Simulation summary

1. chalcopyrite LISe (110): RPBE (remark: relaxed again to a volume 10% larger than its try's) E_ads(C) from RPBE 5.07 eV
2. monoclinic Cu₁₀Hg₃Zn₂Sn₅S₂₀ (C2), P in an interstitial position (Pᵢ): the study of a defect (r²SCAN, against HSE06's band edges) energy of formation of the defect with the Fermi energy at the gap centre, in the growth limit that favours it 2.01 eV, energy to form the interstitial from its elemental reservoir at a mid-gap Fermi level 1.89 eV
3. Er3CuAu2Al3 (P-62m): r2SCAN meta-GGA B_0 102 GPa
4. trigonal Cs₂HfF₆ (caesium hexafluorohafnate) (P3̄m1): G₀W₀@r²SCAN, before the exciton computed fundamental gap from G0W0 without electron–hole interaction 11.84 eV
5. tetragonal FeGa₃ (iron trigallide) (P4₂/mnm): r²SCAN+rVV10 magnetization M 0.00 μ_B/atom
6. β-hafnium nitride bromide, scheme: MBD-FI, parts: layers: HSE06+MBD-FI (on r²SCAN+rVV10's structures) HSE06+MBD-FI exfoliation energy 12.6 meV/Å^2
7. triclinic Gd₄Zr₃O₁₂ (P1̄): r²SCAN+rVV10 magnetization M 0.00 μ_B/atom
8. orthorhombic ZrTi₄N₆ (Cmcm), F in an interstitial position (Fᵢ): GGA-PBEsol F–host binding energy for a single guest atom -0.83 eV, ΔV_rel(F_i) 20.6 Å³, change in total magnetic moment of the cell on adding one F atom 0.00 Bohr magnetons
9. TiRu7O16 (Immm): r2SCAN meta-GGA shear modulus 106 GPa, Young's modulus (Y) 279 GPa
10. tetragonal Nb₂Ga₅ (P4/mbm), neutral vacancy on the Nb sublattice (V_Nb), Nb-rich chemical potentials: r2SCAN meta-GGA formation energy E_f 1.34 eV
11. InSbSe3 (Pnma), Zr on Sb's site: the study of a defect in HSE06 (with r²SCAN's lattice and size correction) E_C − E_D (HSE06) 0.02 eV, deepest defect level from the nearest band edge (HSE06) 0.02 eV
12. orthorhombic Y₂Ni₅Si₃ (Ibam): r2SCAN meta-GGA enthalpy of formation -0.71 eV atom⁻¹
13. tetragonal Hf₄GaP (P4/mcc): r²SCAN+rVV10 enthalpy of formation -0.81 eV atom⁻¹
14. Cu2ZrSe3 (C2/m): DD-r²SCANH with spin-orbit coupling minimum direct energy gap less the fundamental gap with the dielectric-dependent hybrid DD-r²SCANH 0.24 eV
15. orthorhombic Rb₂TaNiSe₄ (Fddd): r²SCANh enthalpy of formation -1.17 eV atom⁻¹
16. orthorhombic Sm₂Ni₂Hg (Cmmm): r2SCAN meta-GGA mean atomic volume 20.8 Å3/atom